Calculated properties

YAu2Ga2 (space group I4/mmm) by HSE06 -> calculated bandgap energy 0.00 eV
KClF6 (space group R-3), (11-20) surface, 3.7 Å film by HSE06 (remark: doubtful) -> calculated bandgap energy 4.34 eV